4H-SiC, B at an interstitial site by r2SCAN with HSE06 band edges (remark: a lower state may be missing; such peaks were too low in GaN) -> luminescence peak if a centre of charge +2 captures an electron radiatively 1.09 eV
ZrO2 (space group P42/nmc), B at an interstitial site by r2SCAN with HSE06 band edges (remark: a lower state may be missing; such peaks were too low in GaN) -> PL peak position for radiative hole capture by the -1 charge state 3.61 eV
trigonal YOF, B at the F position by r2SCAN with HSE06 band edges (remark: such peaks were too low in GaN) -> PL peak position for radiative hole capture by the +2 charge state 1.62 eV
ferroelectric NbLiO3, Cr at the Nb position by r2SCAN with HSE06 band edges (remark: a charge may not be stable; such peaks were too low in GaN; this method missed its lab check on levels) -> luminescence peak if a centre of charge 0 captures an electron radiatively 1.50 eV
Si2ON2 (space group Cmc21), Y at the Si position by r2SCAN with HSE06 band edges + a polaron self-interaction correction (remark: such peaks were too low in GaN; this method missed its lab check on levels) -> luminescence peak if a centre of charge 0 captures an electron radiatively 3.72 eV
2H-MoSe2, Ru at an interstitial site by r2SCAN+rVV10 with HSE06 band edges (remark: a lower state may be missing; such peaks were too low in GaN) -> PL peak position for radiative hole capture by the -1 charge state 0.73 eV
Al7BN8 (space group Cm), As at the Al position, ordered compound, not a random alloy, Wyckoff site 4b, 4 × N at d_avg = 1.90 Å by r2SCAN with HSE06 band edges (remark: such peaks were too low in GaN) -> PL peak position for radiative hole capture by the 0 charge state 1.90 eV
baddeleyite-type HfO2, C at the Hf position by r2SCAN with HSE06 band edges (remark: such peaks were too low in GaN) -> PL peak position for radiative hole capture by the -2 charge state 1.28 eV
tetragonal perovskite TiPbO3, Ta at an interstitial site by r2SCAN with HSE06 band edges (remark: a lower state may be missing; an unsure finite-size correction; the guest may have taken a host atom's site; such peaks were too low in GaN) -> PL peak position for radiative hole capture by the +4 charge state 1.11 eV
wurtzite AlN (space group P63mc), Er on Al's site by r2SCAN with HSE06 band edges + a polaron self-interaction correction (remark: such peaks were too low in GaN) -> luminescence peak if a centre of charge +1 captures an electron radiatively 4.53 eV
ordered PbZr0.5Ti0.5O3 (space group R3m), W at an interstitial site by r2SCAN with HSE06 band edges (remark: a lower state may be missing; such peaks were too low in GaN) -> PL peak position for radiative hole capture by the +4 charge state 0.89 eV
rhombohedral Sb2Te3, Ru at an interstitial site by r2SCAN+rVV10 with HSE06 band edges (remark: an unsure finite-size correction; a lower state may be missing; such peaks were too low in GaN; this method missed its lab check on levels) -> luminescence peak if a centre of charge +1 captures an electron radiatively 0.20 eV
MgO (space group Fm-3m), As at the Mg position by r2SCAN with HSE06 band edges (remark: an unsure finite-size correction; such peaks were too low in GaN) -> luminescence peak if a centre of charge +3 captures an electron radiatively 1.70 eV
2H-MoS2 (space group P63/mmc), Sn on Mo's site by r2SCAN+rVV10 with HSE06 band edges (remark: such peaks were too low in GaN) -> PL peak position for radiative hole capture by the -2 charge state 0.92 eV
monoclinic As2Se3 (space group P21/c), Sb at the Se position, 4e Wyckoff site, 2 As neighbours, mean distance 2.45 Å by r2SCAN+rVV10 with HSE06 band edges (remark: such peaks were too low in GaN; this method missed its lab check on levels) -> PL peak position for radiative hole capture by the -1 charge state 0.88 eV
β-Ga2O3, Cu at the Ga position, Wyckoff letter i, multiplicity 4, bonded to 6 O, mean bond length 2.00 Å by r2SCAN with HSE06 band edges (remark: such peaks were too low in GaN; this method missed its lab check on levels) -> PL peak position for radiative hole capture by the -1 charge state 1.83 eV
YAG (Y3Al5O12) (space group Ia-3d), S on O's site by r2SCAN with HSE06 band edges (remark: an unsure finite-size correction; such peaks were too low in GaN) -> luminescence peak if a centre of charge +4 captures an electron radiatively 1.49 eV
zincblende CdS (space group F-43m), Fe at the Cd position by r2SCAN with HSE06 band edges (remark: such peaks were too low in GaN; this method missed its lab check on levels) -> PL peak position for radiative hole capture by the 0 charge state 0.91 eV
alpha-Al2O3 (space group R-3c), Mo on Al's site by r2SCAN with HSE06 band edges (remark: such peaks were too low in GaN) -> luminescence peak if a centre of charge +1 captures an electron radiatively 3.45 eV
2H-WSe2 (space group P63/mmc), Ti at the W position by r2SCAN+rVV10 with HSE06 band edges (remark: such peaks were too low in GaN; this method missed its lab check on levels) -> PL peak position for radiative hole capture by the -2 charge state 0.80 eV
ordered Hf0.5Zr0.5O2 (space group Cmmm), Mg at the Zr position by r2SCAN with HSE06 band edges + a polaron self-interaction correction (remark: such peaks were too low in GaN) -> luminescence peak if a centre of charge -1 captures an electron radiatively 2.96 eV
zincblende ZnTe, W at an interstitial site by r2SCAN+rVV10 with HSE06 band edges (remark: a lower state may be missing; such peaks were too low in GaN) -> PL peak position for radiative hole capture by the 0 charge state 1.16 eV
zincblende BP, O at the P position by r2SCAN with HSE06 band edges (remark: such peaks were too low in GaN; this method missed its lab check on levels) -> luminescence peak if a centre of charge +1 captures an electron radiatively 1.09 eV
B4 ZnO, Cr at the Zn position by r2SCAN with HSE06 band edges (remark: such peaks were too low in GaN; this method missed its lab check on levels) -> PL peak position for radiative hole capture by the +1 charge state 0.82 eV